DFT results

Task: estimate the r2SCAN result for the (001) surface of FrGaS2 [C2/c] (10.9 Å film).
Answer: theoretical band gap 3.1 eV

Q: What does HSE06 give for the (100) surface of ordered CdS$_{0.4}$Se$_{0.6}$ [Imm2, no. 44] (d$_{slab}$ = 8.5 Å)?
A: The theoretical band gap is 2.4 eV.

Task: estimate the HSE06 result for ordered CuAl$_{0.5}$In$_{0.5}$S$_2$ [C2, no. 5].
Answer: theoretical band gap 2.1 eV

Q: What does HISS give for PbFCl-type NdSeF?
A: The theoretical band gap is 2.0 eV.

Task: estimate the HSE06 result for the (100) surface of LuAu3 [Pmmn] (4.9 Å film).
Answer: theoretical band gap 0.0 eV

Q: What does HISS give for Ni$_4$Co$_2$Zr [I4/mmm, no. 139]?
A: The theoretical band gap is 0.0 eV.

Task: estimate the HISS result for the (110) surface of Ru$_3$Ti$_2$Sc [P4/mmm, no. 123] (d$_{slab}$ = 8.7 Å).
Answer: theoretical band gap 0.0 eV

Task: estimate the SG4 result for the (11-20) surface of Ag3Al [R-3m] (4.3 Å film).
Answer: theoretical band gap 0.0 eV